{"compound": "F6HfTi", "space_group": "Fm-3m", "method": "r2SCAN", "spin polarization ratio near the Fermi energy [%]": 100}
{"compound": "F6NaRh", "space_group": "Fm-3m", "system": "oxygen incorporated on the fluorine sublattice, x_O = 4.17%", "method": "LDA", "spin polarization ratio near the Fermi energy [%]": -55.13, "net spin magnetisation per cell [μ_B]": 8.222, "maximum spin magnetic moment on a single atom [μ_B]": 1.106}
{"compound": "Br4FeMn", "space_group": "R-3m", "method": "r2SCAN", "spin polarization ratio near the Fermi energy [%]": -99.99, "maximum spin magnetic moment on a single atom [μ_B]": 4.598}
{"compound": "VNiSi", "space_group": "Pnma", "system": "(100) surface, 8.9 Å film", "method": "PBEsol", "spin polarization ratio near the Fermi energy [%]": -5.44, "maximum spin magnetic moment on a single atom [μ_B]": 1.234}
{"compound": "L12 AlNi3", "system": "antimony incorporated on the aluminum sublattice, on 1 of 8 sublattice sites", "method": "PBEsol", "remark": "doubtful: the average over energy may be far from the value at the Fermi level itself, and can even change the other way", "spin polarization ratio near the Fermi energy [%]": -18.78}
{"compound": "(010)-oriented Fe5Ni3PdPt surface", "space_group": "Amm2", "system": "slab thickness = 3.6 Å", "method": "SOGGA", "remark": "doubtful", "spin polarization ratio near the Fermi energy [%]": -56.51}
{"compound": "Mg4MnPd5", "space_group": "P4/mmm", "system": "(110) surface, 4.3 Å film", "method": "HSE06", "remark": "not the ground state", "spin polarization ratio near the Fermi energy [%]": -6.32, "maximum spin magnetic moment on a single atom [μ_B]": 4.540}
{"compound": "Al2CeIn6Pd2", "space_group": "C2/m", "method": "PBEsol", "spin polarization ratio near the Fermi energy [%]": 51.96, "maximum spin magnetic moment on a single atom [μ_B]": 0.836, "ΔE_mix vs. C2/m CePd2Al8 and C2/m CePd2In8 [meV/atom]": 19.50}